Simulation summary

[HSE06] tetragonal Ba2RuN2 (space group I4/mmm), neutral native Ru interstitial, supercell size: 25 atoms: theoretical HOMO-LUMO energy gap ΔEHL = 0.147 eV, total spin moment ms of the cell = 4 μ_B, highest spin magnetic moment among all atomic sites = 0.802 μ_B
[HSE06] BaCuBSe3 (space group C2/m), (100) surface, 10.3 Å film (remark: doubtful: the cells may differ in a second way, such as a distortion that only some of them made, so their differences needn't come from the stated change): theoretical direct band gap = 1.760 eV
[MS1] triclinic AgTl2AsSe4 (space group P1), neutral As antisite on the Tl site (next to 1 Ag, 1 As, 6 Se and 2 Tl), 32-atom simulation cell, with respect to the elemental phases (remark: doubtful: it includes the strain energy of another functional's geometry): energy of formation = 1.34 eV
[r²SCAN] tetragonal Hf4IrAs (space group P4/mcc): lattice constant a = 6.476 angstrom, lattice parameter c = 5.572 angstrom, ρ_calc = 13.95 g/cm³, average nearest-neighbour interatomic distance = 2.767 angstrom, shortest interatomic distance = 2.763 angstrom
[HSE06] hexagonal SrAgBi(11-20) (space group P6_3mc), 7.3 Å thick (remark: doubtful: it includes the strain energy of another functional's geometry): surface formation energy = 0.61 J m⁻²
[CAM-B3LYP+SOC] trigonal Ga8Al4As2BiSb9 (space group P3m1), intermediate defect pair (remark: doubtful: it includes the strain energy of another functional's geometry): binding energy Eb of the defect pair (negative for attraction) = -0.069 eV
[r²SCAN] Y2RhSi2, (100)-oriented slab, film thickness ~13 Å, plane indexed on the ordered lattice: vacuum work function = 3.41 eV
[r²SCAN] Mn4AlGe (space group Pmc21) (remark: doubtful: the cells may differ in a second way, such as a distortion that only some of them made, so their differences needn't come from the stated change): lattice constant a = 3.935 angstrom, cell parameter along the b axis = 7.950 angstrom, lattice parameter c = 5.344 angstrom
[r²SCAN50] monoclinic Ba2CaMoO6 (space group C2/m), neutral Ba-site vacancy, supercell size: 30 atoms: total spin moment ms of the cell = 2 μ_B
[PBEsol] cubic BaBi3(111) (space group Pm-3m), 11.7 Å thick: surface formation energy = 0.41 J m⁻²
[SOGGA11] tetragonal RhCo3Al4 (space group P4/mmm), neutral Co-site vacancy (site 1 of 2), 32-atom simulation cell, with respect to the elemental phases (remark: doubtful: it includes the strain energy of another functional's geometry): energy of formation = 0.88 eV
[PBEsol] trigonal Cs2CaCdI6(10-10) (space group P-3m1), 21.4 Å thick: ionization potential = 5.47 eV
[HSE06] trigonal TiWP2 (space group P-3m1), neutral Ti-site vacancy, 36-atom simulation cell, with respect to the elemental phases (remark: doubtful: it includes the strain energy of another functional's geometry): energy of formation = 3.69 eV
[PBEsol] Ti3Pd4In2 (space group P-3m1), (10-10) surface, 3.8 Å film: vacuum work function = 4.16 eV
[EAM (force field)] Fe5Co6Al (space group Immm) (remark: without LO-TO splitting): highest Γ-point phonon frequency = 352 cm⁻¹
[r²SCAN] LaIrGe2, (001)-oriented slab, ~9 Å thick: vacuum work function = 4.05 eV
[PET-OMat-S (machine-learned potential)] orthorhombic EuIrSn2(001) (space group Cmcm), 15.0 Å thick: surface formation energy = 0.87 J m⁻²
[MACE-MPA-0 (machine-learned potential)] Au2Ni3Sn2 (space group R-3m), (0001) surface, 13.5 Å film: surface formation energy = 1.00 J m⁻²
[r²SCAN] K2TlFeO4 (space group I-4), Ni substituting for Fe, 1 in 4 (remark: not the ground state): lattice constant a = 5.970 angstrom, lattice parameter c = 7.677 angstrom, mean dopant–neighbour distance over the 4 closest atoms = 1.850 angstrom, change in average atomic volume = -0.737 %
[HSE06] orthorhombic Li5NBr2 (space group Immm), neutral Br antisite on the N site, supercell size: 40 atoms: theoretical largest gap near EF = 2.969 eV, theoretical HOMO-LUMO energy gap ΔEHL = 0.000 eV
[r²SCAN+D3(BJ)] Sr2CaNAs (space group Imma), C substituting for As, 1 in 6: total spin moment ms of the cell = 1 μ_B, highest spin magnetic moment among all atomic sites = 0.726 μ_B
[PBEsol] BaSi2 (space group P6/mmm), Mg substituting for Si, 1 in 24: DOS near EF (about ±0.4 eV) = 0.482 states/eV per atom
[PBEsol] CaIr2GaSi, (100)-oriented slab, slab thickness of about 8 Å, indexed in the ordered cell, Ca atoms nearest the surface replaced with Eu: DOS near EF (about ±0.2 eV) = 0.865 states/eV per atom, spin polarisation of the electronic states near the Fermi level = 49.84 %, highest spin magnetic moment among all atomic sites = 6.750 μ_B
[r²SCAN] tetragonal MoFe4 (space group I4/m) (remark: doubtful): volume per atom = 12.4 Å^3/atom
[r²SCAN] Hf2SSe3, Sb atom occupying a Se lattice site (site 1 of 3) in a sheet, 1 out of 18: vacuum work function = 5.84 eV
[HSE06] lanthanum monoantimonide, (110)-oriented slab, about 15 Å thick, with gadolinium in place of the outermost lanthanum: theoretical E_gap = 0.00 eV
[r²SCAN] monoclinic SrLa2InN (space group P2/m): lattice constant a = 5.136 angstrom, cell parameter along the b axis = 5.136 angstrom, lattice parameter c = 5.252 angstrom
[HSE06] triclinic Fe4PdNi7 (space group P-1), neutral Ni antisite on the Fe site (next to 3 Fe, 8 Ni and 1 Pd), 24-atom simulation cell, with respect to the elemental phases (remark: doubtful: it includes the strain energy of another functional's geometry): energy of formation = -0.31 eV
[r²SCAN] ZrTiN (space group Pmmn): volume per atom = 14.5 Å^3/atom
[r²SCAN] trigonal RuIr(10-10) (space group P-3m1), 4.7 Å thick: vacuum work function = 5.21 eV
[r²SCAN+rVV10] rhombohedral Au7Ag6 (space group R-3m): DOS near EF (about ±0.4 eV) = 0.245 states/eV per atom
[PBEsol] hexagonal RhAl2 (space group P-62m): volume per atom = 14.2 Å^3/atom